In₂GeSe₄ (C2/m) / HSE06 + SOC / Seebeck coefficient S of the undoped material in its most conductive direction at room temperature -201 μV K⁻¹ / Seebeck coefficient S of the undoped material in its most conductive direction at 600 K -48 μV K⁻¹ / Seebeck coefficient S of the undoped material in its most conductive direction at 900 K -19 μV K⁻¹ / S (undoped, second-best conducting axis, 300 K) 151 μV K⁻¹ / S (undoped, second-best conducting axis, 600 K) 59 μV K⁻¹ / S (undoped, second-best conducting axis, 900 K) 36 μV K⁻¹
tetragonal CsAuI3 perovskite (I4/mmm) / HSE06 + SOC / Seebeck coefficient S of the undoped material at 600 K -25 μV K⁻¹ / Seebeck coefficient S of the undoped material at 900 K -25 μV K⁻¹